[r²SCAN] CrAgO3F (C2/m), nitrogen dopant on an oxygen site (1-fold site), N doping level: 16.7%: net spin magnetisation per cell = 1 μ_B, maximum local spin moment = 0.353 μ_B
[r²SCAN] Ni3Sc2Si(10-10) surface (P6_3/mmc), film thickness 8.6 Å: surface formation energy = 1.99 J/m2
[HSEsol] Al4Mo (Cm), copper dopant on a molybdenum site (10-fold site), site fraction 1/6: DOS within ~0.4 eV of EF = 0.224 states/eV per atom
[PBEsol] GaInAsSb (P222_1), neutral oxygen interstitial defect, 32-atom host supercell, chemical potentials taken from the elemental phases: energy of formation = -1.34 eV
[HSE06] ordered YSn0.75Si1.25 (C2): calculated electronic band gap = 0.00 eV
[AM05] Cu5Ag(110) surface (Amm2), film thickness 4.4 Å: WF = 4.15 eV
[PET-OMat-S (machine-learned potential)] Cu4Lu3YC4 (I-42m): Voigt–Reuss–Hill shear modulus = 60.22 GPa, Hill-averaged Young's modulus = 155.1 GPa, max. Γ phonon freq. (computed cell) = 838.7 1/cm, formation energy referenced to the P42/mmc phases of YCuC and LuCuC = 0.534 meV/atom, Hill-averaged Poisson ratio = 0.288, aggregate compressional wave velocity VP = 4.931 km s⁻¹
[PBEsol+SOC] Cr3Al4 (I4/mmm): DOS within ~0.4 eV of EF = 0.548 states/eV per atom, maximum local spin moment = 1.951 μ_B, largest orbital moment magnitude on any atom = 0.006 μ_B